First-principles data

formula	symmetry	system	theory	mean electron effective mass [electron masses]
ScAlN2	C2/m, No. 12	+3% shear strain between [010] and [100]	DFT-PBEsol	0.34
Ba2SrTi3O9	Cm	+1% biaxial strain in the (001) plane, other dimensions held	DFT-r2SCAN	1.05